formula & system & functional & remark & result \\
\hline
gas-phase dissociative ionization e⁻ + MoCl4(NEt2) → MoCl3(NEt2)⁺ + Cl + 2 e⁻ & - & B2GP-PLYP-D3(BJ)//ωB97X-D3(BJ) & not checked against measurements; spin-contaminated & thermochemical threshold energy at 0 K 9.89 eV \\
the reaction Ir(MeCp)(chd)(g) → Ir(s) + chd(g) + cyclo[C(CH2)CHCHCHCH](g) + 1/2 H2(g) & chd: 1,3-cyclohexadiene & RPBE//rev-vdW-DF2 & this method missed its lab check, putting depositions too far uphill & electronic reaction energy 0.67 eV; reaction free energy with each gas at 1 bar (200 °C) -0.67 eV; reaction free energy with each gas at 1 bar (300 °C) -0.92 eV; reaction free energy with each gas at 1 bar (400 °C) -1.16 eV \\